Computed values

C on Ga's site with added H near the interface of SiO2 on the polar faces of GaN, SiO₂/GaN interface 1, gallium-polar (0001) orientation of the GaN, 3.7 Å into the GaN by DFT-r2SCAN (remark: one site in one model; the passivant doesn't stay bonded at the defect; the same calculation in HSE06 missed its lab check) → energy of the +2/0 transition level relative to the valence-band edge of GaN 1.27 eV